DFT results

We ran r²SCAN on monoclinic ZnCo5Al3Si6 (No. 12) (near pair) and found that its shortest distance between the two Zn atoms is 2.682 Å.
We ran r²SCAN on orthorhombic BaNb6ZnO9 (No. 24) (dopants far apart) and found that its shortest distance between the two Zn atoms is 5.216 Å.
When monoclinic Ta9Zn2Pd25 (No. 5) (dopants far apart) is calculated with r²SCAN, the shortest distance between the two Zn atoms is 4.787 Å.
When Ba7Tl12Zn2S14 (P1) (far pair) is calculated with r2SCAN+rVV10, the shortest distance between the two Zn atoms is 5.920 Å.
We ran r²SCAN on Sc4ZnPt7 (Imm2) (middle pair) and found that its shortest distance between the two Zn atoms is 4.001 Å.
We ran r²SCAN on triclinic Zn2Si33C35 (No. 1) (intermediate pair configuration) and found that its shortest distance between the two Zn atoms is 4.356 Å.
We ran r²SCAN on monoclinic Ba6Au3Cu9Zn2As10 (No. 5) (near pair) and found that its shortest distance between the two Zn atoms is 2.945 Å.
When triclinic Zn2Pt16Si9 (No. 1) (near pair) is calculated with GGA-PBEsol, the shortest distance between the two Zn atoms is 2.701 Å.